Computed values

α′-FeCo by DFT (r2SCAN) -> maximum local spin moment 2.990 Bohr magnetons; vs expt.: ordered moment = 2.9 μB (for Fe)